r2SCAN+rVV10 run on free-standing (111) slab of polar orthorhombic (Pca21) ZrO2 with 5 cation layers, polar axis: c, cell: 1x2 (92 Å²), positive face: F⁻ added, negative face: F replaces O, 1 of each per cell (remark: not checked against measurements; includes the effect of the field from its faces' net charge) finished: excess energy normalised to surface area, averaged over both sides, taking the crystal and free HF and H2O at 0 K as zero = 1.263 J m⁻², ΔE vs. bulk m-phase (P21/c) and free HF and H2O at 0 K = 395.4 meV per cation, reaction energy per pair of surface charges added to the bare film, consuming HF and releasing H2O (negative = favorable) = -3.727 eV